[phonons alone in r2SCAN, at 300 K] NiCoSi4 (space group P4/mmm): mean free path of electrons at 300 K in r2SCAN = 23.7 nm
[a switching path (energies and Berry phases in r2SCAN)] ordered Mg0.125Cd0.875O (space group P3m1): ideal switching field = 9.6 MV/cm